According to PBEsol, In migration by the interstitial mechanism in cubic Sc2O3 in Ia-3 (path: the lowest for long-range travel, charge +3) (remark: not checked against measurements) has a migration energy barrier of 1.31 eV.